Crystal	Space group	Case	Theory	Result
Hf2O	Pnnm	(001) surface, 7.9 Å film	PBEsol	near-Fermi-level density of states (DOS, window half-width ≈ 0.2 eV) 0.671 states/eV per atom
Sr3Cu2Sn7	P2/m	-	HSE06	near-Fermi-level density of states (DOS, window half-width ≈ 0.4 eV) 0.351 states/eV per atom
CaScMg4Cu4	P-1	-	PBEsol	mean interatomic distance between scandium and its 6 nearest neighbouring atoms 2.872 Å
HfFeGe	P4/nmm	(001) surface, 12.4 Å film	LDA	workfunction 3.71 eV